Computed values

Q: What does r2SCAN on HSE06 geometries give for an Au interstitial in wurtzite gallium nitride (charge 0, spin 1/2, about C1 symmetry, nucleus: Ga with 2 N at 1.90 to 1.91 Å, 1 Au at 2.29 Å and 3 Ga at 2.50 to 2.72 Å, part of the defect and with the most spin)?
A: The ⁶⁹Ga quadrupole coupling constant is -39.3 MHz and the spin-up minus spin-down electron count in the atom's Voronoi cell is 0.375 electrons.